trigonal YScPd intermetallic [P31m, no. 157], Sc-site Ta (TaSc), 1 of 9 replaced by PBEsol -> DOS within ~0.4 eV of EF 1.028 states/eV per atom
tetragonal Rh2LaSi2N [I4/mmm, no. 139], (100) surface plane, slab thickness = 8.0 Å by PBEsol -> DOS within ~0.2 eV of EF 0.475 states/eV per atom